DFT results

| crystal | symmetry | functional | mean electron mass [m_e] |
|---|---|---|---|
| RbCdScSe3 | P21/m | r2SCAN+rVV10 | 0.96 |
| KVOBr4 | C2 | r2SCAN+rVV10 | 3.40 |